Calculated properties

crystal  case  functional  remark  result
Pca2₁ ZrO2 with 3.12% Sr on cation sites, compensated by vacancies on 1.56% of O sites  (111) film, +1% biaxial strain, Zr31SrO63 SQS cell, homogeneous polarization switching with polar and spacer layers interchanged  r²SCAN+rVV10  not checked against measurements  transition-state energy for polarization switching, relative to the initial polar state 40.3 meV per formula unit; reaction energy of polarization switching, E_final − E_initial, without dopant rearrangement 16.9 meV per formula unit; Ps along c (ΔP/2) 46.8 μC/cm2; out-of-plane spontaneous polarization 26.9 μC/cm2
wurtzite AlN alloyed with Sc at 16.7% of the cation sites  (0001) film, +1% biaxial strain, one Al40Sc8N48 SQS, lowest-barrier unconstrained switching path found, 48 f.u.  r²SCAN+rVV10  not checked against measurements  transition-state energy for polarization switching, relative to the initial polar state 73.7 meV per formula unit
polar orthorhombic (Pca21) Hf0.5Zr0.5O2 with Sc on 6.25% of the cation sites and compensating vacancies on 1.56% of the O sites  (111) film at -1% biaxial strain, one quasi-random Hf15Zr15Sc2O63 cell, uniform polarization reversal with the polar and spacer layers swapping roles  HSE06 on r²SCAN+rVV10 geometries  not checked against measurements  transition-state energy for polarization switching, relative to the initial polar state 51.2 meV per formula unit
polar orthorhombic (Pca21) Hf0.5Zr0.5O2 with Sc on 6.25% of the cation sites, compensating vacancies on 1.56% of the O sites and uncompensated vacancies on 1.56% of the O sites  stress-free, one quasi-random Hf15Zr15Sc2O62 cell, uniform polarization reversal through the tetragonal structure  r²SCAN+rVV10  not checked against measurements  transition-state energy for polarization switching, relative to the initial polar state 39.8 meV per formula unit; reaction energy of polarization switching, E_final − E_initial, without dopant rearrangement 4.1 meV per formula unit; Ps along c (ΔP/2) 49.4 μC/cm2
polar orthorhombic HfO2 containing Zr on 25% of the cation sites in a planar arrangement, adjacent cation planes normal to the a axis being filled in turn  Hf24Zr8O64 cell at zero stress, coherent polarization reversal via the tetragonal structure  r²SCAN+rVV10  not checked against measurements  transition-state energy for polarization switching, relative to the initial polar state 73.5 meV per formula unit; reaction energy of polarization switching, E_final − E_initial, without dopant rearrangement 0.0 meV per formula unit; Ps along c (ΔP/2) 53.9 μC/cm2
polar o-Hf0.5Zr0.5O2 with 3.12% of the cations replaced by Ge  σ = 0, Zr16Hf15GeO64 SQS (one configuration), lowest path found for P reversal of 32 f.u., no constraint on the path  DFT-PBEsol  not checked against measurements  transition-state energy for polarization switching, relative to the initial polar state 33.0 meV per formula unit
polar Pca2₁ HfO2 with cation-site fractions of 6.25% Lu and 6.25% Nb  σ = 0, Hf28Lu2Nb2O64 SQS (one configuration), lowest path found for P reversal of 32 f.u., no constraint on the path  DFT-PBEsol  not checked against measurements  transition-state energy for polarization switching, relative to the initial polar state 56.3 meV per formula unit
wurtzite GaN alloyed with Er at 50% of the cation sites  zero stress, one Ga24Er24N48 SQS supercell, coherent switching path through the planar layered-hexagonal structure  DFT-r2SCAN  not checked against measurements  transition-state energy for polarization switching, relative to the initial polar state 148.8 meV per formula unit; reaction energy of polarization switching, E_final − E_initial, without dopant rearrangement 7.6 meV per formula unit; Ps along c (ΔP/2) 90.2 μC/cm2